Computed values

r2SCAN ΔSCF on r2SCAN+rVV10 geometries predicts that an O atom (in C4H12NOSi; bonded to C and Si; accepting an H bond from O) of the adsorbed product of the step O-SiMe2(NMe2)* + N2O → O-SiMe(NMe2)(OMe)* + N2 (earlier: SiMe2(NMe2)2 binds at O-H and loses NMe2 as HNMe2) on SiO₂(101) (α-cristobalite, single SiOH: 4.9 nm⁻²) (coverage 0.61 per nm²) (remark: its lab check passed, but had no case like this; the product may have lower forms) has an O 1s binding energy (referenced to the vacuum level of the adsorbate-free surface, calibrated to one measured line) of 538.36 eV, an EB(O 1s) − EB(substrate O 1s) of 0.39 eV, an initial-state component of the O 1s binding energy shift with respect to the substrate line of 0.39 eV and a final-state term of ΔEB(O 1s) relative to the substrate peak of 0.00 eV.